compound	case	theory	remark	result
a regular Si-Si bond with added OH near the interface of SiO2 on Si(001) (model 2)	1.9 Å into the Si from interface 1	HISS	one site in one model; a lower structure may be missing; not checked against measurements	BE relative to a free OH radical (positive = bound), charge state +1 initial and final 5.99 eV; energy released on binding a free OH radical, E_F at the VBM of Si 4.66 eV; binding energy (positive if bound) relative to a free OH radical, Fermi level at mid-gap of Si 3.96 eV; passivation energy relative to a free OH radical (positive for binding), E_F at the conduction-band edge of Si 3.26 eV
Si dangling bond (backed by one Ge, one O and one Si) with added OH near the interface of HfO2/SiO2 on Si0.5Ge0.5(001) strained to Si	interface 4: lower (001) face of Si0.5Ge0.5 abutting SiO2, 0.4 Å into Si0.5Ge0.5	HISS	one site in one model; the site was built around H, so may be tight; a lower structure may be missing; not checked against measurements	BE relative to a free OH radical (positive = bound), charge state 0 initial and final 5.27 eV; binding energy (positive if bound) relative to a free OH radical, Fermi level at the VBM of Si0.5Ge0.5 5.27 eV; binding energy relative to an isolated OH radical (positive if bound), E_F at the middle of the Si0.5Ge0.5 gap 5.27 eV; binding energy of OH (positive for bound) referenced to the free OH radical, E_F at the conduction-band minimum of Si0.5Ge0.5 5.12 eV